r2SCAN+rVV10 gives the reaction Si-H + H2O → Si-OH + H2 of one molecule with one Si-H bond in amorphous SiN:H network in which H makes up 20% of the atoms (Si<sub>44</sub>N<sub>62</sub>H<sub>26</sub> cell) (for one reaction site picked to give a low-energy transition state, where H bonded to 1 Si is displaced from Si bonded to 1 H and 3 N, breaking a 1.48 Å bond) (remark: not checked against measurements; the glass is a bond-switching model) a reactant complex energy with respect to the isolated molecule and the empty glass of -0.80 eV.

PBE0-D3(BJ) on r2SCAN+rVV10 geometries gives the reaction Si-H + H2S → Si-SH + H2 of one molecule with one Si-H bond in hydrogenated amorphous silicon carbon nitride (SiCN:H) with 39 at.% H (model composition Si<sub>36</sub>N<sub>22</sub>C<sub>28</sub>H<sub>54</sub>) (at one 1.5 Å bond picked for a low product, with the attacked Si bonded to 1 H, 1 N and 2 C, and the leaving H to 1 Si) (remark: not checked against measurements; the glass is a bond-switching model) a reactant complex energy with respect to the isolated molecule and the empty glass of -0.47 eV.

rev-vdW-DF2 on r2SCAN+rVV10 geometries predicts that the reaction Al-O + CH3OH → Al-OCH3 + H-O of one molecule with one Al-O bond in a-Al<sub>2</sub>O<sub>3</sub> (one bond chosen for a low-lying TS, d(Al–O) = 1.73 Å, ∠Al–O–Al = 127° and 134° from this bond, 4 O on the attacked Al, 3 Al on the leaving O) (remark: not checked against measurements; a learned potential made the glass; other bonds change too; the search is unsure in glasses with a metal; includes a lasting rearrangement of the glass) has a reactant complex energy with respect to the isolated molecule and the empty glass of 1.24 eV.

rev-vdW-DF2 on r2SCAN+rVV10 geometries predicts that the reaction Ti-O + H2O → Ti-OH + H-O of one molecule with one Ti-O bond in a-SrTiO<sub>3</sub> (for cleavage of one 1.96 Å bond chosen for its low final-state energy, with attack on Ti bound to 5 O and the leaving O bridging 2 Ti and 1 Sr at 103° and 121° to the cleaved bond) (remark: not checked against measurements; a learned potential made the glass; other bonds change too; the search is unsure in glasses with a metal) has a reactant complex energy with respect to the isolated molecule and the empty glass of 0.15 eV.

r2SCAN+rVV10 gives the reaction Si-CH3 + CH3OH → Si-OCH3 + CH4 of one molecule with one Si-CH3 bond in organosilicate glass (SiCOH) with two methyl groups to three Si (modelled as Si27C18O45H54) (at one 1.85 Å bond picked as typical, with the attacked Si bonded to 3 O and 1 C, and the leaving C to 3 H and 1 Si at angles of 111°, 111° and 111° to the bond) (remark: not checked against measurements; the glass is a bond-switching model) a reactant complex energy with respect to the isolated molecule and the empty glass of -0.45 eV.

r2SCAN on r2SCAN+rVV10 geometries gives the reaction Si-Si + HF → Si-F + H-Si of one molecule with one Si-Si bond in hydrogenated amorphous silicon-carbon alloy (a-SiC:H) with 42 at.% H (model composition Si<sub>40</sub>C<sub>44</sub>H<sub>60</sub>) (local geometry of one site picked for a low-lying saddle point: 2.4 Å bond from the attacked Si (bound to 3 C, 1 Si) to the leaving Si (bound to 3 C, 1 Si, angles to the bond 96°, 101° and 118°)) (remark: not checked against measurements; the glass is a bond-switching model) a reactant complex energy with respect to the isolated molecule and the empty glass of -0.28 eV.

r2SCAN on r2SCAN+rVV10 geometries predicts that the reaction Hf-O + HF → Hf-F + H-O of one molecule with one Hf-O bond in a-Hf<sub>2</sub>Si<sub>2</sub>O<sub>5</sub>N<sub>2</sub> (at one 1.89 Å bond picked as typical, with the attacked Hf bonded to 3 O and 2 N, and the leaving O to 1 Si and 1 Hf at an angle of 157° to the bond) (remark: not checked against measurements; a learned potential made the glass; the search is unsure in glasses with a metal) has a reactant complex energy with respect to the isolated molecule and the empty glass of -0.43 eV.

r2SCAN on r2SCAN+rVV10 geometries gives the reaction Mg-O + H2O → Mg-OH + H-O of one molecule with one Mg-O bond in a-MgAl<sub>2</sub>O<sub>4</sub> (single typical site, bond length 2.05 Å, first shell of target Mg: 5 O, of leaving O: 3 Al and 1 Mg, angles to the bond at O: 96°, 111°, 114°) (remark: not checked against measurements; a learned potential made the glass; other bonds change too; the search is unsure in glasses with a metal) a reactant complex energy with respect to the isolated molecule and the empty glass of 0.94 eV.